First-principles data

formula; system; method; remark; result
amorphous In-Ga oxide (In:Ga = 2:1); "Ga atom (bonded to 4 O; 3.46 Å from the defect) at interstitial H (charge -1; as H on metal; nearest metals In at 1.8 Å, In at 2.3 Å, Ga at 2.5 Å, In at 3.2 Å and Ga at 3.5 Å)"; HSE06 on r2SCAN geometries; "such values missed their lab check; a learned potential made the glass; usually not the lowest form at this charge"; C_Q(⁷¹Ga) -18.1 MHz
amorphous In-Ga-O with In:Ga = 1:5; "Ga atom (bonded to 4 O; 3.25 Å from the defect) at an O vacancy holding one H (charge -1; as H on metal; the missing O was bonded to 3 Ga; nearest metals Ga at 1.9 Å, Ga at 2.1 Å, Ga at 2.2 Å, Ga at 3.2 Å and Ga at 3.3 Å)"; r2SCAN meta-GGA; "such values missed their lab check; a learned potential made the glass; metals trap two of the electrons, and in HSE06 such forms are almost never as stable as charge +1"; "C_Q(⁷¹Ga) -16.9 MHz; quadrupolar asymmetry parameter η_Q 0.54"
a-InGaZnO (In:Ga:Zn = 2:3:1); "Ga atom (bonded to 4 O; 3.80 Å from the defect) at an O vacancy with one H 2.0 Å away (charge -1; as H on metal; the missing O was bonded to 1 In and 2 Ga; the metals nearest to the vacant site are In at 1.5 Å, Ga at 2.0 Å, Ga at 2.6 Å, Zn at 3.3 Å and Ga at 3.4 Å)"; LAK on r2SCAN geometries; "such values missed their lab check; a learned potential made the glass; it may ionize in a larger cell; metals trap two of the electrons, and in HSE06 such forms are almost never as stable as charge +1"; C_Q(⁷¹Ga) 28.3 MHz
amorphous Ga-Zn-O with Ga:Zn = 1:5; Ga atom (bonded to 4 O at 1.82 to 1.89 Å) (the lower in coupling of 2 such), no defects, quench #5; r2SCAN meta-GGA; "such values missed their lab check; a learned potential made the glass"; "C_Q(⁷¹Ga) -13.7 MHz; quadrupolar asymmetry parameter η_Q 0.66"
amorphous In-Ga-O with In:Ga = 1:1; "Ga atom (bonded to 4 O; 3.98 Å from the defect) (the lower in coupling of 2 such) at an O vacancy (charge 0; the missing O was bonded to 1 In and 2 Ga; nearest metals Ga at 1.5 Å, Ga at 1.7 Å, In at 2.3 Å, In at 3.5 Å and In at 3.6 Å)"; HSE06 on r2SCAN geometries; "such values missed their lab check; a learned potential made the glass"; C_Q(⁷¹Ga) -26.1 MHz
a-InGaZnO (In:Ga:Zn = 1:4:1); "Ga atom (bonded to 5 O; 2.84 Å from the defect) at an O vacancy holding one H (charge +1; as H on metal; the missing O was bonded to 1 In, 1 Ga and 1 Zn; nearest metals Ga at 2.1 Å, Zn at 2.1 Å, In at 2.7 Å, Ga at 2.7 Å and Zn at 3.1 Å)"; HSE06 on r2SCAN geometries; "such values missed their lab check; a learned potential made the glass; the sign means little, as η is near 1"; C_Q(⁷¹Ga) -10.3 MHz
Ga2O3 with an amorphous structure; "Ga atom (neighbours O at 1.92, 1.93, 2.00 and 2.09 Å; H at 1.56 Å; nearest metal Ga at 2.92 Å; 1.56 Å from the defect) at an O vacancy with one H 3.0 Å away (charge -1; as H on metal; the missing O was bonded to 3 Ga; the metals nearest to the vacant site are Ga at 1.0 Å, Ga at 1.8 Å, Ga at 2.5 Å, Ga at 3.0 Å and Ga at 3.2 Å)"; LAK on r2SCAN geometries; "such values missed their lab check; a learned potential made the glass; metals trap two of the electrons; includes a lasting rearrangement of the glass"; "C_Q(⁷¹Ga) -27.5 MHz; quadrupolar asymmetry parameter η_Q 0.11"
amorphous Ga-Zn-O with Ga:Zn = 5:1; "Ga atom (bonded to 4 O; 3.37 Å from the defect) at an O vacancy (charge 0; the missing O was bonded to 3 Ga; nearest metals Ga at 1.5 Å, Ga at 1.7 Å, Ga at 2.4 Å, Ga at 3.1 Å and Ga at 3.4 Å)"; LAK on r2SCAN geometries; "such values missed their lab check; a learned potential made the glass"; C_Q(⁷¹Ga) -14.3 MHz